Simulation summary

At the DFT (r2SCAN) level, ordered Cd0.5Hg0.5Te [I-42d, No. 122] shows a lowest optical phonon at the zone centre (negative if imaginary) of 21.45 cm⁻¹ and a lattice thermal conductivity along the c axis at 300 K of 1.108 W/(m K). At the rVV10 level, Se4O9 [R-3] (-1% biaxial strain in the (0001) plane) shows a lowest optical phonon at the zone centre (negative if imaginary) of 54.21 cm⁻¹. According to SevenNet-0 (machine-learned potential), Ba2O5I [C2] (on the lattice of Sr2O5I) has a lowest optical phonon at the zone centre (negative if imaginary) of 22.12 cm⁻¹. According to hybrid DFT (HSE06), rock-salt PbTe [Fm-3m] (+2.4% uniaxial strain along [111]) has a lowest optical phonon at the zone centre (negative if imaginary) of -26.39 cm⁻¹. According to DFT (PBEsol), intermetallic HfTi2Au [P4/mmm, No. 123] has a lowest optical phonon at the zone centre (negative if imaginary) of 79.64 cm⁻¹. According to DFT (PBEsol), Rb2BiSbO4 [C2] has a lowest optical phonon at the zone centre (negative if imaginary) of 53.47 cm⁻¹, a mean electronic relative permittivity of 3.925 and a long-wavelength refractive index (mean over directions) of 1.981. At the DFT-LDA level, intermetallic Zn3Ag [Cmmm, No. 65] shows a lowest optical phonon at the zone centre (negative if imaginary) of 91.85 cm⁻¹. At the DFT (PBEsol) level, ZrLaN2I [P21/m, No. 11] (under 2 GPa pressure) shows a lowest optical phonon at the zone centre (negative if imaginary) of 52.31 cm⁻¹. At the PET-MAD-S 1.6 (machine-learned potential) level, Sn2CSi [C2, No. 5] shows a lowest optical phonon at the zone centre (negative if imaginary) of 41.59 cm⁻¹. At the DFT (r2SCAN) level, intermetallic ZnLi3 [Pm-3m, No. 221] shows a lowest optical phonon at the zone centre (negative if imaginary) of 181.2 cm⁻¹. At the DFT (PBEsol) level, RbF2 (rubidium fluoride) [I4/mmm, No. 139] (in the unit cell of CsF2) shows a lowest optical phonon at the zone centre (negative if imaginary) of 57.30 cm⁻¹. At the hybrid DFT (HSE06) level, Sc3GaN3As [P3m1, No. 156] shows a lowest optical phonon at the zone centre (negative if imaginary) of 40.16 cm⁻¹. At the PET-OMat-S+D3(BJ) (machine-learned potential) level, orthorhombic Bi2S3 (shear strain of +3.6% between the [010] and [100] directions) shows a lowest optical phonon at the zone centre (negative if imaginary) of 22.29 cm⁻¹. According to r²SCAN+D3(BJ)-ATM, Cs2NbOF5 [I4mm] has a lowest optical phonon at the zone centre (negative if imaginary) of 40.01 cm⁻¹, a mean electronic relative permittivity of 2.206, a long-wavelength refractive index (mean over directions) of 1.485 and a birefringence (extraordinary less ordinary index) of 0.038. According to DFT (r2SCAN), ordered IrBiSe0.75S0.25 [R3, No. 146] has a lowest optical phonon at the zone centre (negative if imaginary) of 82.76 cm⁻¹. At the DFT (PBEsol) level, ordered Mg0.375Cd0.625S0.625Te0.375 [P3m1, No. 156] shows a lowest optical phonon at the zone centre (negative if imaginary) of 15.86 cm⁻¹, a mean lattice thermal conductivity at 300 K of 2.537 W/(m K), a lattice thermal conductivity across the c axis at 300 K of 3.373 W/(m K), a lattice thermal conductivity along the c axis at 300 K of 0.866 W/(m K) and a mean lattice thermal conductivity at 300 K with a single isotope of each element of 2.599 W/(m K). At the DFT-LDA level, Ta4CoSi (tantalum cobalt silicide) [I422, No. 97] shows a lowest optical phonon at the zone centre (negative if imaginary) of 91.27 cm⁻¹. At the DFT (r2SCAN) level, intermetallic La8AgAuAl2 [I4/mmm, No. 139] (shear strain of +1.5% between the [100] and [001] directions) shows a lowest optical phonon at the zone centre (negative if imaginary) of 37.90 cm⁻¹. According to MACE-MPA-0 (machine-learned potential), CoNi3Cu2 [P2/m] has a lowest optical phonon at the zone centre (negative if imaginary) of 106.9 cm⁻¹. According to DFT (PBEsol), ZrV3B8 [P6/mmm] has a lowest optical phonon at the zone centre (negative if imaginary) of 157.6 cm⁻¹, a resistivity from phonons at 300 K (in the basal plane) of 8.202 μΩ cm, a resistivity from phonons at 300 K (along c) of 18.64 μΩ cm, an electron-phonon coupling constant λ of 0.276 and an electrons' mean free path at 300 K of 11.40 nm. According to DFT-LDA, Pb5Se4Te [C2/m] has a lowest optical phonon at the zone centre (negative if imaginary) of 27.36 cm⁻¹. According to hybrid DFT (HSE06), InGa3As4 [I-42m] has a lowest optical phonon at the zone centre (negative if imaginary) of 72.51 cm⁻¹. At the PET-OMat-S (machine-learned potential) level, ordered BaSr0.5Ca3.5Mg [I4mm, No. 107] shows a lowest optical phonon at the zone centre (negative if imaginary) of 42.29 cm⁻¹. According to DFT (r2SCAN), Ge2BiSbSe5 [Cm, No. 8] has a lowest optical phonon at the zone centre (negative if imaginary) of -75.18 cm⁻¹. At the DFT (r2SCAN) level, ordered Mg0.2Cd0.8S [I-4m2, No. 119] shows a lowest optical phonon at the zone centre (negative if imaginary) of 43.18 cm⁻¹, a mean electronic relative permittivity of 5.073 and a long-wavelength refractive index (mean over directions) of 2.252. According to DFT (r2SCAN), ordered AlAs0.75Sb0.25 [Pmm2, No. 25] (under 3 GPa pressure) has a lowest optical phonon at the zone centre (negative if imaginary) of 70.00 cm⁻¹, a mean lattice thermal conductivity at 300 K of 52.19 W/(m K) and a mean lattice thermal conductivity at 300 K with a single isotope of each element of 52.91 W/(m K). At the DFT (PBEsol) level, intermetallic Y2CuAgSn [Amm2, No. 38] (under 6 GPa pressure) shows a lowest optical phonon at the zone centre (negative if imaginary) of 83.68 cm⁻¹. At the DFT (PBEsol) level, intermetallic Ru2Al3 [I4/mmm, No. 139] (shear strain of +1.12% between the [100] and [001] directions) shows a lowest optical phonon at the zone centre (negative if imaginary) of 144.7 cm⁻¹. According to DFT (PBEsol), ordered Sc0.2Al0.8N [I-4m2, No. 119] (under uniaxial strain of -0.75% in the [100] direction) has a lowest optical phonon at the zone centre (negative if imaginary) of 137.9 cm⁻¹, a mean lattice thermal conductivity at 300 K of 93.60 W/(m K), a lattice thermal conductivity across the c axis at 300 K of 120.6 W/(m K) and a mean lattice thermal conductivity at 300 K with a single isotope of each element of 93.68 W/(m K). According to DFT (r2SCAN), PdNa2F3Br [Amm2, No. 38] has a lowest optical phonon at the zone centre (negative if imaginary) of -55.38 cm⁻¹. At the SevenNet-l3i5 (machine-learned potential) level, SC16 GaAs (under uniaxial strain of +1% in the [001] direction) shows a lowest optical phonon at the zone centre (negative if imaginary) of 59.39 cm⁻¹. At the EAM (force field) level, intermetallic NiAu [P4/nmm, No. 129] (under 6 GPa pressure) shows a lowest optical phonon at the zone centre (negative if imaginary) of 84.78 cm⁻¹.